First-principles data

SevenNet-l3i5+D3(BJ) (machine-learned potential) run on Cs2SnCl3I3 (R3m, no. 160) finished: formation energy from the elements = -1.44 eV per atom
DFT (PBEsol) run on Sc2BAl3N6 (Cm) finished: formation energy from the elements = -1.30 eV per atom